With DD-PBE0 on HSE06 geometries, we obtain for a Mn substitutional on Ga paired with a Cd substitutional on Ga in wurtzite gallium mononitride in No. 186 (charge 0, spin 3/2, about Cs symmetry, nucleus: Ga with 4 N at 1.89 to 2.01 Å, 3.24 Å from the atom with the most spin, mean of 2 alike) a nuclear quadrupole coupling constant (NQCC) of gallium-69 of 17.4 MHz and a Voronoi spin population of the atom of 0.010 electrons.